Calculated properties

Within r2SCAN, Ti2PdNi3Al2 (No. 156) (under uniaxial strain of -1% in the [1-100] direction) is found to have an electronic density of states near the Fermi level (within about 0.2 eV) of 0.657 states/eV per atom, an elastic strain energy of 0.978 meV/atom and a σ (uniaxial, tension positive) of -2.051 GPa.
Within r2SCAN, TiAl7 (No. 225) (+2% (001) biaxial strain) is found to have an electronic density of states near the Fermi level (within about 0.2 eV) of 0.607 states/eV per atom, an elastic strain energy of 5.966 meV/atom and an average of the two in-plane principal stresses (tension taken as positive) of 2.862 GPa.
Within HSE06, TiTaCu5Pt (No. 25) (-1.2% (001) biaxial strain) is found to have an electronic density of states near the Fermi level (within about 0.2 eV) of 0.501 states/eV per atom.
Within PBEsol, Co6Al (No. 148) is found to have an electronic density of states near the Fermi level (within about 0.2 eV) of 1.334 states/eV per atom, a spin polarization near the Fermi level of -72.86 % and a largest on-site spin moment of 1.669 μB.
TiCo7 (P-6m2) (+0.75% biaxial strain in the (0001) plane) was studied in r2SCAN (remark: doubtful), where its electronic density of states near the Fermi level (within about 0.2 eV) equals 0.903 states/eV per atom, its spin polarization near the Fermi level equals -70.96 %, its largest on-site spin moment equals 1.855 μB, its elastic strain energy equals 1.279 meV/atom and its average of the two in-plane principal stresses (tension taken as positive) equals 2.787 GPa.
Ga3B2P2Sb3 (No. 119) was studied in PBEsol, where its electronic density of states near the Fermi level (within about 0.2 eV) equals 0.147 states/eV per atom.
Within r2SCAN, Co2CuIn2 (No. 139) (under uniaxial strain of +2.4% in the [100] direction) is found to have an electronic density of states near the Fermi level (within about 0.2 eV) of 0.646 states/eV per atom, a spin polarization near the Fermi level of -66.45 % and a largest on-site spin moment of 1.767 μB.
Within r2SCAN, TiTa2Ge2 (No. 127) (under +2.25% shear between [001] and [100]) is found to have an electronic density of states near the Fermi level (within about 0.2 eV) of 0.298 states/eV per atom, an elastic strain energy of 3.374 meV/atom and a σ_shear of 2.960 GPa.
Within PBEsol, LaRhGa (No. 189) is found to have an electronic density of states near the Fermi level (within about 0.2 eV) of 0.826 states/eV per atom.
MgLa2FeO6 (No. 12) was studied in PBEsol+SOC, where its electronic density of states near the Fermi level (within about 0.2 eV) equals 0.540 states/eV per atom, its largest on-site spin moment equals 1.676 μB and its largest orbital moment magnitude on any atom equals 0.074 μB.
Within PBEsol, VNiGe (No. 189) is found to have an electronic density of states near the Fermi level (within about 0.2 eV) of 0.993 states/eV per atom, a spin polarization near the Fermi level of 23.13 %, a largest on-site spin moment of 0.503 μB and an E − E(Pnma) of 24.67 meV/atom.
Within PBEsol, SnBi2O6 (P-31m) (at 7.5 GPa) is found to have an electronic density of states near the Fermi level (within about 0.2 eV) of 0.330 states/eV per atom.
Within PBEsol, Cr2B (I4/mcm) (-1% biaxial strain in the (001) plane) is found to have an electronic density of states near the Fermi level (within about 0.2 eV) of 0.830 states/eV per atom, an elastic strain energy of 3.288 meV/atom and an average of the two in-plane principal stresses (tension taken as positive) of -6.061 GPa.
La2VNiO6 (R-3) (+0.5% biaxial strain in the (0001) plane) was studied in PBEsol (remark: not the ground state), where its electronic density of states near the Fermi level (within about 0.2 eV) equals 0.556 states/eV per atom, its spin polarization near the Fermi level equals 37.81 %, its largest on-site spin moment equals 1.352 μB, its elastic strain energy equals 0.429 meV/atom and its average of the two in-plane principal stresses (tension taken as positive) equals 1.502 GPa.
Within HSE06, Pb4HgSeTe4 (No. 107) is found to have an electronic density of states near the Fermi level (within about 0.2 eV) of 0.209 states/eV per atom.
Within LDA (VWN)+SOC, La2Rh3Hg (No. 166) is found to have an electronic density of states near the Fermi level (within about 0.2 eV) of 0.709 states/eV per atom.
IrMn8 (I4/mmm) (on the lattice of IrNi8) was studied in HSEsol, where its electronic density of states near the Fermi level (within about 0.2 eV) equals 0.845 states/eV per atom.
Mo6SnPb (No. 200) (-0.75% (001) biaxial strain) was studied in PBEsol, where its electronic density of states near the Fermi level (within about 0.2 eV) equals 0.584 states/eV per atom, its elastic strain energy equals 2.727 meV/atom and its average of the two in-plane principal stresses (tension taken as positive) equals -3.509 GPa.
Within r2SCAN-L, TiCr2 (No. 227) (under an applied pressure of 16 GPa) is found to have an electronic density of states near the Fermi level (within about 0.2 eV) of 0.521 states/eV per atom.
TiNi2Si6 (P-3m1) was studied in WC, where its electronic density of states near the Fermi level (within about 0.2 eV) equals 0.402 states/eV per atom.
Rh5Cu2 (No. 71) (under uniaxial strain of -2.4% in the [001] direction) was studied in r2SCAN (remark: doubtful: the average over energy may be far from the value at the Fermi level itself, and can even change the other way), where its electronic density of states near the Fermi level (within about 0.2 eV) equals 1.254 states/eV per atom.
Within r2SCAN, Ta4Au (No. 69) is found to have an electronic density of states near the Fermi level (within about 0.2 eV) of 0.907 states/eV per atom.
Within SCAN+rVV10, La3Tl4Sn2 (C2/m) is found to have an electronic density of states near the Fermi level (within about 0.2 eV) of 0.301 states/eV per atom.
Fe3Ga (No. 71) was studied in PBEsol, where its electronic density of states near the Fermi level (within about 0.2 eV) equals 0.767 states/eV per atom, its average vF equals 2.955 10⁵ m/s, its spin polarization near the Fermi level equals -22.15 % and its largest on-site spin moment equals 2.244 μB. In the lab, Fe3Ga (Fm-3m) shows an ordered moment of 1.5 μB (for Fe, 298 K, site A).